Simulation summary

crystal	case	method	remark	highest optical phonon frequency at Γ [cm^-1]
cadmium germanium phosphide chalcopyrite	-0.5% (001) biaxial strain	HSE06 hybrid DFT	without LO-TO splitting	395